{"formula": "ordered Hf0.5Zr0.5O2", "sg": "Pc", "case": "Co at the Hf position (Co_Hf), polar orthorhombic phase, Hf and Zr on alternating (001) planes, -1 charge state, spin S = 2, ≈C1 symmetry", "xc": "DD-PBE0 on HSE06 geometries", "total spin-up minus spin-down population of the Co atoms [electrons]": 3.16, "total spin-up minus spin-down population of the Hf atoms [electrons]": 0.01, "total spin-up minus spin-down population of the O atoms [electrons]": 0.82, "total spin-up minus spin-down population of the Zr atoms [electrons]": 0.02}